Computed values

compound & system & method & remark & result \\
\hline
chlorinated monoclinic HfO2(-111), with 2.3 terminal Cl and 6.9 bridging Cl per nm² & reaction Cl* + aniline → NHPh* + HCl, 1.31 nm² cell, gas at 10 Pa & transition-state theory on r²SCAN+rVV10 & this method missed its lab check on sticking probabilities; a lower path may exist; includes the strain of a crowded layer; the saddle may be that of another motion & log10 of the site-normalised net rate (s⁻¹) at 150 °C, parallel reactions not considered -12.7; log10 of the site-normalised net rate (s⁻¹) at 250 °C, parallel reactions not considered -10.6; log10 of the site-normalised net rate (s⁻¹) at 350 °C, parallel reactions not considered -9.1; log10 of the site-normalised net rate (s⁻¹) at 450 °C, parallel reactions not considered -8.1 \\
amorphous SiO2 film surface with an areal OH density of 4.1/nm² & reaction [C2H3O2]* + CoCp(CO)2 → [C2H3O2]Co(C5H5)(CO)* + CO (CoCp(CO)2 = dicarbonyl(cyclopentadienyl)cobalt) at a full inhibitor layer of acetic acid (bound by AcOH + OH* → C2H3O2* + H2O; 3.4 per nm²), less one molecule per cell,, 1.45 nm² cell, gas at 10 Pa & transition-state theory on HSE06-D3(BJ)//r²SCAN+rVV10 & not checked against measurements; an unconfirmed saddle; its electronic state is in doubt; one patch of a glass that a learned potential made; the slab has a lower form; with estimated vibrations & Ea(from adsorbed state, 250 °C) in the Arrhenius rate law 1.61 eV; log10 of the rate constant from the adsorbed state in s⁻¹ at 250 °C -2.7; log10(k_−1/s⁻¹) for the reverse step at 250 °C 11.1; log10 of the reactive sticking probability at 250 °C -14.5 \\
clean (10-10) facet of Ru & reaction MoOCl4 → MoCl4* + O*, 0.92 nm² cell & rev-vdW-DF2//r²SCAN+rVV10 & not checked against measurements; its electronic state is in doubt; r2SCAN+rVV10's magnetism here may be an artefact & reaction energy to the adsorbed products relative to the separated reactants (annealed surface) -6.27 eV \\
amorphous Al2O3 film surface with an areal OH density of 7.2/nm² & reaction Si2H6 → SiH2(SiH3)* + H* (with one of the surface's OH pulled off it and onto the Si, so that the unit has no bond to the surface), 1.11 nm² cell, gas at 10 Pa & transition-state theory on HSE06-D3(BJ)//r²SCAN+rVV10 & r2SCAN+rVV10 missed its lab check on sticking probabilities; a lower path may exist; includes a surface proton's move; one patch of a glass that a learned potential made; the saddle may be that of another motion; the slab has a lower form; with estimated vibrations & log10 of the rate constant from the adsorbed state in s⁻¹ at 250 °C -1.3 \\
wurtzite CoO(0001) with 5.7 bridging OH per nm² (a model of cobalt's native oxide) & reaction [C4H9O3P]* + MoO2Cl2 → Cl* + [C4H9O3P]MoO2Cl* at a full inhibitor layer of butylphosphonic acid (bound by BuPO3H2 → PC4H10O3* + H*; 2.8 per nm²), less one molecule per cell,, 1.40 nm² cell & HSE06-D3(BJ)//r²SCAN+rVV10 & not checked against measurements; other bonds change too & reaction energy from the separated reactants to the adsorbed products -2.05 eV \\
clean (110) facet of W & reaction SiH2(NEt2)2 → SiH2(NEt2)* + NEt2* (SiH2(NEt2)2 = bis(diethylamino)silane) at a full inhibitor layer of aniline (bound by aniline → C6H6N* + ½ H2; 2.7 per nm²), 1.48 nm² cell & r²SCAN+rVV10 & the inhibitors move aside, over an unknown barrier & net Bader charge of the reacting Si atom at the TS 1.54 e; net Bader charge of the reacting N atom at the TS -1.15 e \\
pristine TiN(100) & WOCl4 adsorbed on a full inhibitor layer of butanethiol (bound by BuSH → C4H9S* + ½ H2; 5.6 per nm²), 1.78 nm² cell & r²SCAN+rVV10 & the adsorbed precursor is ionized, so this holds only at about one per cell; the reference layer relaxed to a lower form & shortest O–H distance between the molecule and an inhibitor (O in the molecule, H in the inhibitor) 2.43 Å; z(W, precursor) − z(top heavy atom, undisturbed layer) 2.8 Å; Bader charge of the adsorbate -0.43 e \\
clean (0001) facet of Co & reaction RuCp2 → Ru(C5H5)* + C5H5* (RuCp2 = bis(cyclopentadienyl)ruthenium), 0.84 nm² cell & RPBE//r²SCAN+rVV10 & not checked against measurements & reaction energy from the separated reactants to the adsorbed products 0.34 eV \\
bare TiSi2(001) in the C54 phase & reaction [C2H5O]* + Hf(NMe2)4 → NMe2* + [C2H5O]Hf(NMe2)3 (Hf(NMe2)4 = tetrakis(dimethylamido)hafnium) at a full inhibitor layer of ethanol (bound by EtOH → C2H5O* + H*; 5.1 per nm²), less one molecule per cell,, 1.57 nm² cell & optB88-vdW//r²SCAN+rVV10 & not checked against measurements; a lower path may exist; from a constrained structure, not a true saddle; the slab has a lower form & transition-state energy relative to the separated reactants 0.63 eV; activation energy from the adsorbed state 1.68 eV \\
clean (111) facet of Cu & reaction Co(iPr-amd)2 → C16H33CoN4* + H* (by C-H scission; Co(iPr-amd)2 = bis(N,N'-diisopropylacetamidinato)cobalt), 1.48 nm² cell, gas at 10 Pa & transition-state theory on optB88-vdW//r²SCAN+rVV10 & r2SCAN+rVV10 missed its lab check on sticking probabilities; a lower, reacted state exists & log10(k_−1/s⁻¹) for the reverse step at 250 °C 6.9; log10 of the reactive sticking probability at 250 °C -0.1 \\
clean (110) facet of Mo & MoF6 adsorbed on a full inhibitor layer of trimethoxy(propyl)silane (bound by Si(nPr)(OMe)3 → SiC5H13O2* + CH2O* + ½ H2; 2.0 per nm²), less one molecule per cell,, 1.54 nm² cell & optB88-vdW//r²SCAN+rVV10 & not checked against measurements; the reference layer relaxed to a lower form & energy of molecular adsorption, with negative values meaning bound -4.54 eV \\
amorphous WO3 with 4.1 OH per nm² (a model of tungsten's native oxide), carrying the product of O-H* + MoCp2H2 → O-MoH2(C5H5)* + CpH & H2 adsorbed, 1.46 nm² cell & r²SCAN+rVV10 & not checked against measurements; one patch of a glass that a learned potential made & energy of molecular adsorption, with negative values meaning bound -0.11 eV \\